PBEsol+DMFT gives Co5Pt7 in Cm a largest lasting moment of a d shell in the paramagnet of 1.323 μB and a largest instantaneous moment of a d shell of 1.808 μB.
r²SCAN predicts that Rb substituting for Ba (site 1 of 2) in 6H-BaRuO3 in P63/mmc (1 in 6) has a lattice constant a of 5.714 Å, a lattice constant c of 13.96 Å, a mean distance from the doped site to its 12 nearest neighbours of 2.894 Å and a change in volume per atom of -0.330 %.
r²SCAN predicts that Mn substituting for Mg in MgCu5 in P6/mmm (1 in 6) has a density of states within about 0.4 eV of the Fermi level of 0.327 states/eV per atom, a spin polarisation near the Fermi level of -3.61 %, a net spin moment of the cell of 4.552 μB and a largest spin moment on one atom of 4.465 μB.
r²SCAN predicts that a Cd dopant on an Al site in Nb-Co-Al compound NbCo3Al2 in P4/mmm (1/8 substitution) has a substitution energy of 2.98 eV.
PBEsol+D3 predicts that a (010)-oriented surface of Hg5SeTe4 in Cm (4.6 Å slab) has an ionization potential of 5.20 eV.
r²SCAN gives a (010)-oriented surface of Y-Al compound Y2Al in Pnma (5.1 Å slab) a work function of 3.10 eV.
HLE16 gives Mg7HgS2Te6 in Pm a hole mass (harmonic mean over directions) of 0.614 m_e.
HISS gives a (110) surface slab of Pt-Cu-Al compound PtCuAl (around 8 Å in thickness) a calculated band gap of 0.00 eV.
r2SCAN+rVV10 gives PdNb2S2Se4 in C2/m a volume of 21.2 Å³ per atom.
HSE gives a (110) film of Cs2LiFeCl6 (about 14 Å thick, with Br for the outermost Cl) a net moment of 0.50 μB per atom.
GGA-PBEsol gives a (0001)-oriented surface of Ta-Mo compound Ta2Mo5 in R-3m (6.4 Å slab) (remark: doubtful) a density of states within about 0.2 eV of the Fermi level of 0.928 states/eV per atom.
PBEsol+DMFT predicts that a Mo dopant on an Au site in Ti-Au compound TiAu2 in I4/mmm (1/18 substitution) has a largest lasting moment of a d shell in the paramagnet of 0.575 μB and a largest instantaneous moment of a d shell of 1.787 μB.
r²SCAN gives the neutral O interstitial in Sn3Si4C3 in P1 (30-atom simulation cell) a largest shift of a host atom of 0.450 Å.
HISS gives a (110)-oriented surface of Au-Zn-Al compound Au5Zn4Al in P4/mmm (6.7 Å slab) a work function of 4.76 eV.
HSE predicts that a Pd dopant on a Ni site in Ni3C (nickel carbide) in R-3c (1/24 substitution) has a substitution energy of 0.25 eV.
RS-DDH gives a Mo dopant on an Al site in rhombohedral LaAlO3 (1/8 substitution) (remark: doubtful) a calculated widest gap near the Fermi level of 3.631 eV. As measured, undoped LaAlO3 (perovskite, R-3c) has a band gap of 5.6 eV.
HISS gives a (110) film of V3W6Cr2 (about 8 Å thick (on the ordered crystal's own axes), with Mo for the outermost Cr) a density of states within about 0.2 eV of the Fermi level of 0.533 states/eV per atom.
r²SCAN predicts that the Sc-Mn-Bi compound Sc6MnBi2 in P-62m has an energy of formation of -0.44 eV per atom.
GGA-PBEsol gives rhombohedral CuScO2 a shear modulus (Hill average) of 47.19 GPa, a Young's modulus (Hill average) of 128.1 GPa, an elastic constant C11 of 218.4 GPa, an elastic constant C12 of 72.17 GPa, an elastic constant C13 of 109.0 GPa and an elastic constant C33 of 393.2 GPa.
HISS+SOC predicts that a (001)-oriented surface of Ba7Sb4O in C2/m (9.7 Å slab) has an electron affinity of 1.40 eV.
HSE12s gives the (10-10) surface of Hf3Co2Au3 in P-62m (6.0 Å film) a work function of 3.89 eV.
optB86b-vdW gives the (110) surface of WPt4 in I4/m (13.2 Å film) (remark: doubtful: it includes the strain energy of another functional's geometry) a surface energy of 2.61 J/m².
GGA-PBEsol predicts that a (10-10) surface slab of Mg-Y-Al compound MgYAl (around 9 Å in thickness) has a density of states within about 0.2 eV of the Fermi level of 1.019 states/eV per atom.
HSE predicts that neutral Au on the Al site (site 1 of 4) in CaAu4Al8Si (calcium gold aluminum silicide) in P4mm (28-atom simulation cell) has a density of states within about 0.4 eV of the Fermi level of 0.242 states/eV per atom.